{"formula": "RuSi", "sg": "Pm-3m, no. 221", "case": "Cl(i) diffusion, in 1 bar HCl + 1 bar H2, dilute limit assumed, compound phases excluded", "xc": "RPBE + harmonic transition-state theory on rescaled r²SCAN geometries and vibrations", "remark": "not checked against measurements; the small cell strains the interstitial, raising its energy; the small cell strains the saddle, raising its energy", "log10 of the permeability in atoms/(m s) (100 °C)": -119.5, "log10 of the permeability in atoms/(m s) (400 °C)": -58.5, "log10 of the permeability in atoms/(m s) (800 °C)": -30.2}
{"formula": "Rh", "sg": "Fm-3m, no. 225", "case": "C(i) diffusion, in 1 bar CH4 + 1 bar H2, dilute limit assumed, compound phases excluded", "xc": "r²SCAN + harmonic transition-state theory", "remark": "this method missed its lab check on diffusivities", "log10 of the permeability in atoms/(m s) (100 °C)": -20.1, "log10 of the permeability in atoms/(m s) (400 °C)": 1.3, "log10 of the permeability in atoms/(m s) (800 °C)": 11.5}
{"formula": "ScAl3", "sg": "Pm-3m, no. 221", "case": "B(i) diffusion, in 1 bar B2H6 + 1 bar H2, dilute limit assumed, compound phases excluded", "xc": "r²SCAN+rVV10 + harmonic transition-state theory on rescaled r²SCAN geometries and vibrations", "remark": "not checked against measurements; beyond the dilute limit, so only a formal value", "log10 of the permeability in atoms/(m s) (800 °C)": 13.3}
{"formula": "TiSi2", "sg": "Cmcm, no. 63", "case": "O(i) diffusion, along [001], the fastest diffusion direction, p(H2O) = p(H2) = 1 bar, assuming a dilute solution and no compound formation", "xc": "RPBE + harmonic transition-state theory on rescaled r²SCAN geometries and vibrations", "remark": "not checked against measurements; reaching this path from the most stable site may cost more", "log10 of the permeability in atoms/(m s) (100 °C)": -14.5, "log10 of the permeability in atoms/(m s) (400 °C)": 0.9, "log10 of the permeability in atoms/(m s) (800 °C)": 8.3}
{"formula": "Os", "sg": "P63/mmc", "case": "H migration by the interstitial mechanism, no tunneling, in the fastest direction, along [001], under 1 bar of H2, as if the solution stayed dilute and no compound formed", "xc": "r²SCAN + harmonic transition-state theory", "remark": "this method missed its lab check on activation energies", "log10 of the permeability in atoms/(m s) (100 °C)": -0.1, "log10 of the permeability in atoms/(m s) (400 °C)": 8.5, "log10 of the permeability in atoms/(m s) (800 °C)": 12.5}
{"formula": "Al3Ti", "sg": "I4/mmm, no. 139", "case": "O(i) diffusion, fastest diffusion direction, nearly isotropic, p(H2O) = p(H2) = 1 bar, assuming a dilute solution and no compound formation", "xc": "RPBE + harmonic transition-state theory on rescaled r²SCAN geometries and vibrations", "remark": "not checked against measurements", "log10 of the permeability in atoms/(m s) (100 °C)": 10.6, "log10 of the permeability in atoms/(m s) (400 °C)": 15.0, "log10 of the permeability in atoms/(m s) (800 °C)": 17.3}
{"formula": "AlRu", "sg": "Pm-3m, no. 221", "case": "H(i) diffusion, in H2 at 1 bar, quantum tunnelling not included, treated as a dilute solid solution with no compound phases", "xc": "r²SCAN + harmonic transition-state theory", "remark": "not checked against measurements", "log10 of the permeability in atoms/(m s) (100 °C)": 12.0, "log10 of the permeability in atoms/(m s) (400 °C)": 15.3, "log10 of the permeability in atoms/(m s) (800 °C)": 16.8}
{"formula": "RuTi", "sg": "Pm-3m", "case": "H migration by the interstitial mechanism, no tunneling, under 1 bar of H2, as if the solution stayed dilute and no compound formed", "xc": "r²SCAN + harmonic transition-state theory", "remark": "not checked against measurements", "log10 of the permeability in atoms/(m s) (100 °C)": 7.2, "log10 of the permeability in atoms/(m s) (400 °C)": 12.7, "log10 of the permeability in atoms/(m s) (800 °C)": 15.2}
{"formula": "TaN", "sg": "P-62m, no. 189", "case": "Cl(i) diffusion, at rest Cl takes a site of N and pushes that atom out, in the fastest direction, nearly isotropic, under 1 bar of Cl2, as if the solution stayed dilute and no compound formed", "xc": "RPBE + harmonic transition-state theory on rescaled r²SCAN geometries and vibrations", "remark": "not checked against measurements; the small cell strains the interstitial, raising its energy; the small cell strains the saddle, raising its energy; one saddle of the network is mostly a move of host atoms, with an assumed prefactor; a lower path may have been missed", "log10 of the permeability in atoms/(m s) (100 °C)": -124.7, "log10 of the permeability in atoms/(m s) (400 °C)": -61.1, "log10 of the permeability in atoms/(m s) (800 °C)": -31.6}
{"formula": "Al2Cu", "sg": "I4/mcm, no. 140", "case": "B(i) diffusion, along [001], the fastest diffusion direction, p(B2H6) = p(H2) = 1 bar, assuming a dilute solution and no compound formation", "xc": "PBEsol + harmonic transition-state theory on rescaled r²SCAN geometries and vibrations", "remark": "not checked against measurements", "log10 of the permeability in atoms/(m s) (100 °C)": 10.0, "log10 of the permeability in atoms/(m s) (400 °C)": 17.8}
{"formula": "AlNi", "sg": "Pm-3m, no. 221", "case": "O(i) diffusion, in 1 bar H2O + 1 bar H2, dilute limit assumed, compound phases excluded", "xc": "r²SCAN+rVV10 + harmonic transition-state theory on rescaled r²SCAN geometries and vibrations", "remark": "not checked against measurements; rough, as the barrier is comparable to kT", "log10 of the permeability in atoms/(m s) (100 °C)": -3.0, "log10 of the permeability in atoms/(m s) (400 °C)": 7.3, "log10 of the permeability in atoms/(m s) (800 °C)": 12.3}
{"formula": "Cu", "sg": "Fm-3m", "case": "He migration by the interstitial mechanism, under 1 bar of He, as if the solution stayed dilute and no compound formed", "xc": "PBEsol + harmonic transition-state theory on rescaled r²SCAN geometries and vibrations", "remark": "not checked against measurements; rough, as the barrier is comparable to kT", "log10 of the permeability in atoms/(m s) (100 °C)": -41.1, "log10 of the permeability in atoms/(m s) (400 °C)": -15.4, "log10 of the permeability in atoms/(m s) (800 °C)": -3.4}